According to r2SCAN meta-GGA, Li4NpO5 [I4/m] has a formation energy per atom of -2.6 eV atom⁻¹.
According to r2SCAN+rVV10, MgAl2As2 [No. 166] has a formation energy per atom of -0.5 eV atom⁻¹.
At the r2SCAN+rVV10 level, Sn2SeCl2 [No. 164] shows a formation energy per atom of -0.8 eV atom⁻¹.
According to r2SCAN meta-GGA, LaScSi2H2 [No. 38] has a formation energy per atom of -0.7 eV atom⁻¹.
According to r2SCAN meta-GGA, Ca2AgReO6 [No. 14] has a formation energy per atom of -2.2 eV atom⁻¹.
At the r2SCAN meta-GGA level, Sc5Rh2In4 [No. 55] shows a formation energy per atom of -0.8 eV atom⁻¹.
At the DFT (PBEsol) level, V2Tc2RuSi [Cmmm] shows a formation energy per atom of -0.5 eV atom⁻¹.
According to r2SCAN+rVV10, K2ZnPF [No. 194] has a formation energy per atom of -1.5 eV atom⁻¹.